First-principles data

When FrCuInF6 (space group Imma, no. 74) is calculated with r2SCAN meta-GGA, the magnitude of the Cu spin magnetic moment with spin-orbit coupling is 0.76 Bohr magnetons.
We ran r2SCAN meta-GGA on LaMnAuGe2 (space group I-4m2, no. 119) and found that its magnitude of the Mn spin magnetic moment with spin-orbit coupling is 3.92 Bohr magnetons and its total spin moment M_spin with spin–orbit coupling (SOC) is 4.15 μB per formula unit.
We ran r2SCAN meta-GGA on Zr2AuIn (space group I4/mmm, no. 139) and found that its magnitude of the Zr spin magnetic moment with spin-orbit coupling is 0.28 Bohr magnetons.
When Tl2CuZnF6 (space group I4/mmm) is calculated with r2SCAN meta-GGA, the magnitude of the Cu spin magnetic moment with spin-orbit coupling is 0.76 Bohr magnetons.